DFT results

formula & space group & system & theory & remark & result \\
\hline
magnesia & - & B-on-Mg substitution paired with a Na-on-Mg substitution, charge -1, spin 1/2, about Cs symmetry, nucleus: O with 5 Mg at 1.96 to 2.05 Å, 2.76 Å from the atom with the most spin & HSE06 & - & isotropic ¹⁷O hyperfine coupling a -39.6 MHz; axial ¹⁷O hyperfine coupling b (A∥ = a + 2b) -4.01 MHz; quadrupole coupling eQVzz/h of ¹⁷O 1.56 MHz; field-gradient asymmetry η 0.11; net spin on the atom (in its Voronoi cell) 0.037 electrons; net s spin on the atom (in its PAW sphere) 0.004 electrons \\
monoclinic ZrO2 & P21/c & Tc on Zr's site, charge -3, spin 1, about C1 symmetry, nucleus: O with 1 Tc at 2.07 Å and 3 Zr at 2.09 to 2.25 Å, 2.07 Å from the atom with the most spin & PBEsol on HSE06 geometries & this charge is never the stable one; the ground state is unsure & isotropic ¹⁷O hyperfine coupling a -3.36 MHz; axial ¹⁷O hyperfine coupling b (A∥ = a + 2b) 2.79 MHz; quadrupole coupling eQVzz/h of ¹⁷O -1.96 MHz; net spin on the atom (in its Voronoi cell) 0.076 electrons \\
monoclinic HfO2 & P21/c & Nb on Hf's site next to Si on Hf's site, charge -2, spin 1/2, about C1 symmetry, nucleus: O with 3 Hf at 2.07 to 2.15 Å, 6.22 Å from the atom with the most spin & DD-PBE0 on HSE06 geometries & may be spin-contaminated & isotropic ¹⁷O hyperfine coupling a 27.3 MHz; axial ¹⁷O hyperfine coupling b (A∥ = a + 2b) 3.93 MHz; quadrupole coupling eQVzz/h of ¹⁷O 0.93 MHz; net spin on the atom (in its Voronoi cell) -0.041 electrons \\
α-quartz SiO2 & P3221 & F on O's site next to Hf on Si's site, charge 0, spin 1/2, about C1 symmetry, nucleus: O with 1 Si at 1.60 Å and 1 Hf at 1.91 Å, 4.58 Å from the atom with the most spin & HSE06 & this charge is never the stable one & isotropic ¹⁷O hyperfine coupling a -16.2 MHz; axial ¹⁷O hyperfine coupling b (A∥ = a + 2b) -3.17 MHz; quadrupole coupling eQVzz/h of ¹⁷O -2.97 MHz; field-gradient asymmetry η 0.13; net spin on the atom (in its Voronoi cell) 0.018 electrons; net s spin on the atom (in its PAW sphere) 0.002 electrons \\
alpha-aluminum oxide & - & Hg-on-Al substitution, charge +2, spin 1/2, about C1 symmetry, nucleus: O with 4 Al at 1.86 to 1.98 Å, 2.53 Å from the atom with the most spin & r²SCAN on HSE06 geometries & in a test radical the isotropic part was over 25% off the all-electron value & isotropic ¹⁷O hyperfine coupling a -9.80 MHz; axial ¹⁷O hyperfine coupling b (A∥ = a + 2b) -9.08 MHz \\
anatase TiO2 & I41/amd & Co on Ti's site, charge +2, spin 3/2, about C1 symmetry, nucleus: O with 3 Ti at 1.91 to 2.00 Å, 4.19 Å from the atom with the most spin & HSE06 & a lower, rearranged state exists & isotropic ¹⁷O hyperfine coupling a -2.15 MHz; axial ¹⁷O hyperfine coupling b (A∥ = a + 2b) -1.74 MHz; quadrupole coupling eQVzz/h of ¹⁷O -1.18 MHz; field-gradient asymmetry η 0.78; net spin on the atom (in its Voronoi cell) 0.028 electrons; net s spin on the atom (in its PAW sphere) 0.001 electrons \\